Computed values

## MgMnCo2 [P4/mmm, No. 123], -1.5% biaxial strain parallel to (001)
DFT (r2SCAN) results
strain perpendicular to the (001) plane: 1.522 %